Calculated properties

Formula; Space group; Theory; Remark; Highest zone-center phonon frequency [cm-1]
monoclinic CaLaMgNbO6; Cm; DFT-r2SCAN; without LO-TO splitting; 775
rhombohedral AuCrSe2; R-3m; DFT-r2SCAN; without LO-TO splitting; 309
monoclinic ZrOSCl6; P21/c; r²SCAN+rVV10; "has imaginary modes; without LO-TO splitting"; 1137
orthorhombic barium metaniobate; C2221; DFT-r2SCAN; without LO-TO splitting; 901
monoclinic CaNiTi2O6; C2/c; r²SCAN+U; "has imaginary modes; without LO-TO splitting"; 801
hexagonal K2CaSi2O5(CO3); P6322; DFT-r2SCAN; without LO-TO splitting; 1484
orthorhombic cesium tetrabromothallate; P212121; r²SCAN+rVV10; without LO-TO splitting; 209
Ni3Fe4(PO4)6; P-1; r²SCAN+U; without LO-TO splitting; 1206